Computed values

compound	symmetry	method	remark	formation enthalpy [eV/atom]	measured
hexagonal CaI2 (calcium diiodide)	P-62m	MACE-MPA-0 (machine-learned potential)	-	-1.61	CaI2 (P-3m1): formation enthalpy -533.5 kJ/mol, or -1.843 eV/atom (single crystal, 298 K)
tetragonal ZnCu2GeTe4	I-4	DFT-HSE06	-	-0.31	-
monoclinic Zn4Ag	C2/m	PET-MAD-S 1.6 (machine-learned potential)	-	-0.01	-
trigonal AgZnCl3	P-31m	r²SCAN+D4	doubtful: it includes the strain energy of another functional's geometry	-1.06	-
SrZnSi	P63/mmc	DFT-PBEsol	-	-0.46	-
tetragonal Ag2AuZr	I4/mmm	rSCAN	-	-0.16	-
Hf2Pt2Se7Te	P3m1	DFT (LDA)	doubtful: it includes the strain energy of another functional's geometry	-0.83	-
Hf2MoN	Immm	optB86b-vdW	doubtful: it includes the strain energy of another functional's geometry	-0.74	-
NiCu2Zn	P4/mmm	RPA@r²SCAN	-	-0.13	-
half-Heusler SnAuMg	-	PET-OMat-S (machine-learned potential)	-	-0.44	-
tetragonal AlPdMg4	I422	DFT-HSE06	-	-0.36	-
cubic InNiRhHg	F-43m	DFT-PBEsol	-	-0.09	-
tetragonal Cu2Zn3V	P4/mmm	DFT-r2SCAN	-	-0.08	-
monoclinic AlLiMg2Se4	Cm	DFT-r2SCAN	-	-1.33	-
V3Rh2Pt	P4/mmm	DFT-PBEsol	-	-0.44	-
tetragonal V3NbNi4	I4/mmm	DFT-r2SCAN	-	-0.14	-
trigonal AlWC2	P3m1	RPA@r²SCAN	-	0.30	-
orthorhombic Sn4Fe2Ir2CaSr	C222	PET-OMat-S (machine-learned potential)	not the ground state	-0.20	-
orthorhombic BaSe3 (barium triselenide)	Cmcm	r²SCAN+rVV10	-	-1.18	-
NiZnGe	Pmmm	DFT-PBEsol	-	-0.12	-
monoclinic VTa2CN2	Cm	DFT (LDA)	doubtful: it includes the strain energy of another functional's geometry	-1.31	-
TiGe3Te8	P2	DFT-PBEsol	-	-0.10	-
hexagonal TaP (tantalum monophosphide)	P-62m	DFT-HSE06	-	-0.45	-
tetragonal PtTi2W	P4/mmm	rev-vdW-DF2	-	-0.54	-
tetragonal InZn2AgS4	I-42m	DFT-PBEsol	-	-0.62	-
fluorite-type lutetium dihydride	-	optB88-vdW	-	-0.74	formation enthalpy -49.5 kcal/mol, or -0.716 eV/atom (from dissociation pressures)
corundum-type titanium sesquioxide	R-3c	DFT-HSE06	-	-3.04	formation enthalpy -1520.8 kJ/mol (298 K)
tetragonal NiFe7N2	I4/mmm	DFT-HSE06	-	-0.10	-
tetragonal SnIn2Au	I-4m2	DFT-HSE06	doubtful: it includes the strain energy of another functional's geometry	0.05	-
tetragonal NbFr2SeCl5	I4mm	r²SCAN+D3(BJ)-ATM	-	-1.85	-
cubic W7Ge	Pm-3	r²SCAN+SOC	-	0.18	-
rhombohedral BiLaSrS	R3m	r²SCAN+SOC	-	-1.77	-